Computed values

Within HSE06 hybrid DFT, Sc on Zr's site next to interstitial H in monoclinic ZrO2 (P21/c) (charge -1, spin 1/2, about C1 symmetry, nucleus: Zr with 7 O at 2.09 to 2.26 Å, 3.35 Å from the atom with the most spin) (remark: hardly checked against measurements for such a metal; this charge is never the stable one; much of the isotropic part may be the PAW potential's error; the isotropic part is numerically unsure by about 3 MHz; the orbital term is left out, and may be large; the isotropic part lacks core polarization) is found to have an isotropic ⁹¹Zr hyperfine coupling a of 26.3 MHz.